Computed values

The etch step (*N)2(*NH)SiH + HCl(g) → (*N)(*NH)SiHCl + *NH (HCl breaking the Si-N back bond (to *N)) on β-Si3N4(0001) surface with 6.0 Si-H and 6.0 NH groups per nm² (1.50 nm² cell) was studied in r2SCAN+rVV10 (remark: this method missed its lab check on barriers), where its activation barrier (from the adsorbed state) equals 1.26 eV, its transition-state energy (relative to the separated reactants) equals 0.92 eV and its reverse barrier equals 0.10 eV. Within r2SCAN+rVV10, the reaction O-Zr(C5H5)(NMe2)(OH)* + H2O → O-Zr(C5H5)(OH)2* + HNMe2 (co-reactant's ligand exchange; following O-H* + ZrCp(NMe2)3 → O-Zr(C5H5)(NMe2)2* + HNMe2 and then O-Zr(C5H5)(NMe2)2* + H2O → O-Zr(C5H5)(NMe2)(OH)* + HNMe2; the grafted Zr is bonded to one O of the surface) on α-cristobalite SiO2(101) with 4.9 single silanols per nm² (1.63 nm² cell) (remark: this method missed its lab check on barriers) is found to have an activation barrier (from the adsorbed state) of 0.39 eV, a transition-state energy (relative to the separated reactants) of -0.39 eV, a reverse barrier (from the adsorbed products) of 1.00 eV and an overall barrier (largest rise from any state to a later one, desorption included) of 0.86 eV.